First-principles data

According to r²SCAN, a Ga atom (bonded to 4 O; 3.82 Å from the defect) at interstitial H (charge +1; as a hydroxyl; nearest metals Zn at 2.3 Å, Ga at 2.6 Å, Ga at 2.6 Å, Zn at 2.6 Å and Zn at 2.7 Å) in non-crystalline Ga-Zn oxide of metal composition Ga:Zn = 1:1 (remark: not checked against measurements; a learned potential made the glass; without the cell's charged background, about 0.2 eV higher per unit of positive charge; with the core hole its sign may differ) has a Ga 1s BE shift (initial state only) vs. mean Ga BE of the defect-free film of 0.10 eV and a Ga 1s binding energy shift in the initial-state approximation, relative to the same atom without the defect of 0.07 eV.

According to DD-r2SCAN, a Mo-for-Ga substitution (Mo_{Ga}) in beta-Ga₂O₃ (on the Ga site with 6 O neighbours at a mean 2.00 Å, net spin 2 μB at charge +1 and 3 μB at charge 0) (remark: the host also self-traps holes; such barriers missed their lab check, and real ones can be far lower) has a Marcus activation energy for hole capture by the defect in charge state 0 of 1.57 eV.

At the GGA-PBEsol level, the band of the C-C stretch of CH3 bonded to C (the lower in wavenumber of 2 such; one mode per cell) at the reacting site after the step AlMe2(OiPr) → AlMe(OiPr)* + Me* on Ru(0001) with no preadsorbed species (1.0 nm² cell) (remark: such values missed their lab check in r2SCAN+rVV10; the product may have lower forms) shows a ν̃_harm of 825 cm^-1.

At the optB86b-vdW on r2SCAN geometries level, a Ti-for-Si substitution (Ti_{Si}) in ZrSi₂ in Cmcm, #63 (the lowest of the inequivalent sites) (remark: not checked against measurements) shows a heat of solution of titanium (references: bulk Ti and bulk Si) of 0.64 eV.

According to LAK on r2SCAN geometries, an O atom (neighbours Ga at 2.00 Å (which has 4 O), In at 2.15 Å (5 O), In at 2.24 Å (6 O), In at 2.39 Å (6 O); 2.19 Å from the defect) at an O vacancy (charge +2; the missing O was bonded to 1 In and 3 Ga; nearest metals Ga at 2.2 Å, Ga at 2.3 Å, Ga at 2.3 Å, In at 2.7 Å and Ga at 3.0 Å) in non-crystalline In-Ga oxide of metal composition In:Ga = 1:1 (remark: such values missed their lab check; a learned potential made the glass) has an electric quadrupole coupling constant C_Q of the O-17 nucleus of -1.76 MHz and an asymmetry η_Q of the quadrupole coupling tensor of 0.56.

At the HSE level, a Nb-for-Al substitution (Nb_{Al}) in corundum (Al₂O₃) (charge +1, spin 1/2, about C1 symmetry, nucleus: Al with 6 O at 1.82 to 2.01 Å, 2.87 Å from the atom with the most spin) shows a ²⁷Al quadrupolar coupling constant of -2.61 MHz, an asymmetry of the EFG tensor of 0.44, a net spin within the atom's Voronoi cell of 0.004 electrons, an atomic s spin population ρ_s (PAW sphere) of 0.001 electrons and a d-projected spin magnetization within the atom's PAW sphere of 0.001 electrons.

According to LAK on r2SCAN geometries, an In atom (bonded to 6 O at 2.11 to 2.44 Å) in non-crystalline In-Zn oxide of metal composition In:Zn = 5:1 (defect-free, quenched sample 4) (remark: such values missed their lab check, which had only other elements; a learned potential made the glass) has a ¹¹⁵In quadrupole coupling C_Q (eQV_zz/h) of 165 MHz.

According to RPBE on r2SCAN geometries, Ga interstitial migration in TaN in P6̄2m, #189 (remark: not checked against measurements; may not be converged with the cell's size) has a highest saddle-point energy along the Ga diffusion path relative to bulk Ga of 10.57 eV.

According to HSE, an O vacancy holding one H in amorphous Al-Sn-Zn oxide (Al:Sn:Zn = 1:2:4) (6 sampled sites that can trap electrons, Fermi level at the conduction band minimum) (remark: a learned potential made the glass; not checked against measurements) has a fraction of sites with stable charge state +1 of 83 % and a fraction of sites with stable charge state -1 of 17 %.

At the r²SCAN level, monolayer PbGeSSe adopting the SnS structure, with Ge and S located above Pb and Se (relaxed from a polar start) (remark: not checked against measurements) shows a Z_eff per metal atom over its polar displacement of 4.0 e.

According to HSE06-D3(BJ)//r2SCAN+rVV10, the reaction O-H* + GeCl4 + MeNH2 → O-GeCl3* + MeNH2·HCl (first ligand exchange) on α-cristobalite SiO₂(101) with a single-silanol surface concentration of 4.9 × 10¹⁴ cm⁻² (1.63 nm² cell) (remark: not checked against measurements) has a binding energy of both co-adsorbed molecules before reaction, negative if bound of -1.43 eV, a ΔE_rxn (separated reactants → separated products) of -0.56 eV, a final-state energy with the by-product desorbed, referenced to the isolated reactants (best site found) of -0.66 eV, an energy change on going from infinitely separated reactants to surface-bound products, before any desorb of -1.95 eV and a volatile by-product desorption energy of 1.39 eV.

According to HSE, Ta on Al's site in wurtzite AlN in P63mc (charge -1, spin 3/2, about Cs symmetry, nucleus: Al with 4 N at 1.85 to 1.91 Å, 3.34 Å from the atom with the most spin) (remark: sensitive to the k-mesh; the isotropic part lacks core polarization) has a ²⁷Al isotropic hyperfine coupling constant of 11.1 MHz and an axial part b of the aluminum-27 hyperfine interaction (A∥ = A_iso + 2b) of 0.66 MHz.